Simulation summary

| crystal | space group | method | magneto-crystalline anisotropy energy density K_MCA [MJ/m³] | magnetocrystalline anisotropy energy [meV per magnetic atom] |
|---|---|---|---|---|
| TaCrPd₆ | P4/mmm | r2SCAN with spin–orbit coupling | 0.041 | 0.031 |